Calculated properties

BeHg3Te4 [P-43m, cubic] / r²SCAN / calculated smallest direct gap 0.466 eV
KSrRhH6 [F-43m, cubic], +3% biaxial strain in the (110) plane, other dimensions held / GGA-PBEsol / energy relative to the unstrained cell 5.510 meV/atom / mean in-plane stress, positive in tension 2.198 GPa